[HSE06 ΔSCF on r2SCAN+rVV10 geometries] surface-hydroxylated m-HfO₂(-111) (2.3 OH_t and 2.3 OH_br per nm²), surface Hf atom (bonded to 6 O, and to N of the adsorbate; 1.5 Å below the adsorbate-free surface's top heavy atom) beside the adsorbed product of the step O-H* + O-Hf(NMe2)3* → (O)2Hf(NMe2)2* + HNMe2 (earlier: Hf(NMe2)4 binds at O-H and loses NMe2 as HNMe2), at a coverage of 0.76/nm² (remark: its lab check passed, but had no case like this; the product may have lower forms; less sure for a transition metal in a compound): binding energy offset of the hafnium 4f7/2 photoemission peak from the substrate's own peak = -0.06 eV
[r2SCAN+rVV10] trisilylamine adsorbed on bare Ge(100), with buckled dimers (p(2×2)), not dissociated, surface concentration 0.78E14 cm-2 (remark: at best metastable, as a reacted form is lower in r2SCAN+rVV10): Bader charge on the adsorbate (net, positive for electron loss) = 0.01 e, E_vac(after adsorption) − E_vac(before adsorption) = -0.65 eV